PbGa2O4 (#9), -0.75% biaxial strain in the (001) plane | GLLB-SC | theoretical minimum vertical band gap 5.742 eV